Calculated properties

## Br$_{6}$PbTlV (No. 149)
r²SCAN+U+rVV10 results
conduction-band density-of-states effective mass: 4.7 mₑ
effective conduction band density of states (300 K): 2.5e+20 cm^-3
spacing of the two lowest conduction bands in the spin channel of the CBM: 1.06 eV
absolute energy difference between the majority- and minority-spin conduction band edges: 1.34 eV
m$_{h}$: 3.5 mₑ
m$_{h}$* (DOS): 4.9 mₑ